Q: What does DFT (PBEsol) give for NiYGe2 (0 0 1) (No. 63) (4.1 Å thick)?
A: The D(E) averaged from about 0.2 eV below to about 0.2 eV above E_F is 0.952 states/eV per atom.